Within harmonic transition-state theory on r2SCAN+rVV10//rev-vdW-DF2, RuO₄* → RuO₃* + O* on Ru(0001) precovered with 5.9 NH/nm² (surface cell area 1.02 nm²) (remark: the same calculation in rev-vdW-DF2 missed its lab check on clean surfaces' barriers; an adsorbed state may be short-lived; may be too fast, as any rise to the separated fragments isn't counted) is found to have a log10(k1/s⁻¹), forward step, T = 200 °C of 12.9, a log10(k1/s⁻¹), forward step, T = 300 °C of 12.9 and a log10(k1/s⁻¹), forward step, T = 400 °C of 12.9.